Compound	Space group	Method	Remark	Result
Fr2NaBiH2F4	I4/mmm	PBEsol	-	lowest q = 0 optical phonon frequency ν_opt (minus sign if imaginary) 47.72 cm-1; mean high-frequency relative permittivity 3.331; zero-frequency electronic refractive index (directional average) 1.825; birefringence Δn (n_e − n_o) 0.188
Ir4Cu3	R3	r2SCAN	without LO-TO splitting	highest Γ-point phonon frequency 220 cm-1